First-principles data

| Compound | System | Method | Remark | Result |
|---|---|---|---|---|
| gas-phase reaction Al(CH3)3 + SiF(OH)(OSiH3)2 → Al(OSiF(OSiH3)2)(CH3)2 + CH4 | second reactant: a molecular model of a silanol beside a fluoride; surface modeled: silica | transition-state theory with Eckart tunneling on PBE0-D3(BJ)//ωB97X-D3(BJ) | not checked against measurements; overstated, as the saddle lies below the reactants | decadic logarithm of the reaction rate constant in cm³ per molecule per second at 100 °C in the high-pressure limit -11.9; decadic logarithm of the reaction rate constant in cm³ per molecule per second at 200 °C in the high-pressure limit -12.8; decadic logarithm of the reaction rate constant in cm³ per molecule per second at 300 °C in the high-pressure limit -13.4; decadic logarithm of the reaction rate constant in cm³ per molecule per second at 400 °C in the high-pressure limit -13.7 |
| gas-phase reaction GaH2(OMe) → GaH2 + OMe | - | ωB97M(2)//PBE0-D3(BJ) | not checked against measurements | bond dissociation enthalpy, ΔH_298 398.5 kJ mol⁻¹ |